Computed values

formula; space group; case; functional; remark; result
Au2AgAl; P4/mmm; neutral Ag-on-Au antisite, 32-atom cell, from the pure elements; HSE06; doubtful: it includes the strain energy of another functional's geometry; formation energy 0.33 eV
SnInAg₃AuNi₆; P3m1, trigonal; -; PBEsol; -; formation energy 0.06 eV/atom